Calculated properties

Task: estimate the r2SCAN result for P-doped Σ11 (113)[1-10] symmetric tilt grain boundary in fcc Ir (replacing Ir at the most compressed boundary site, coverage of one solute atom per 0.86 nm²) (remark: this method missed its lab check).
Answer: segregation energy from a substitutional site in bulk Ir (negative if bound) -0.07 eV